vdW-DF-cx predicts that CoNiPt (P2/m, monoclinic) has a density of states N(E) averaged over approximately EF ± 0.2 eV of 1.192 states/eV per atom, a spin polarisation near the Fermi level of -61.23 % and a largest atomic spin magnetic moment of 1.823 μB. GGA-PBEsol gives the (100) facet of Al3AuLa (I4mm, tetragonal) (6.6 Å thick film) a density of states N(E) averaged over approximately EF ± 0.2 eV of 0.597 states/eV per atom. GGA-PBEsol predicts that the (11-20) facet of CoCuSi4 (R-3m, rhombohedral) (3.8 Å thick film) has a density of states N(E) averaged over approximately EF ± 0.2 eV of 0.384 states/eV per atom. GGA-PBEsol gives the (0001) surface of hcp Tb (P63/mmc) (5.6 Å film) a density of states N(E) averaged over approximately EF ± 0.2 eV of 7.450 states/eV per atom, a spin polarisation near the Fermi level of -76.85 % and a largest atomic spin magnetic moment of 5.829 μB. r²SCAN predicts that AuInSn (C2/m, monoclinic) has a density of states N(E) averaged over approximately EF ± 0.2 eV of 0.376 states/eV per atom. rev-vdW-DF2 predicts that a sheet of PbSe3Sn (P3m1, trigonal) (thickness of 2 layers) has a density of states N(E) averaged over approximately EF ± 0.2 eV of 0.291 states/eV per atom. GGA-PBE gives the (100) facet of ordered PdGe0.5Si0.5 (Pmn2_1, orthorhombic) (5.2 Å thick film) a density of states N(E) averaged over approximately EF ± 0.2 eV of 0.380 states/eV per atom. r²SCAN gives the (110) facet of NiPtSi2 (P4mm, tetragonal) (6.9 Å thick film) a density of states N(E) averaged over approximately EF ± 0.2 eV of 0.241 states/eV per atom. r²SCAN gives the (101) facet of ThCr2Si2-type As2BaRu2 (7.9 Å thick film) a density of states N(E) averaged over approximately EF ± 0.2 eV of 0.817 states/eV per atom. WC gives HfS4Sn (C2/m, monoclinic) a density of states N(E) averaged over approximately EF ± 0.2 eV of 0.094 states/eV per atom. RPBE predicts that the (010) surface of PtNiGe2 (Pmn21) (5.6 Å film) has a density of states N(E) averaged over approximately EF ± 0.2 eV of 0.606 states/eV per atom. r²SCAN predicts that a sheet of HfTe2 (P-3m1, trigonal) (thickness of 5 layers) has a density of states N(E) averaged over approximately EF ± 0.2 eV of 0.226 states/eV per atom.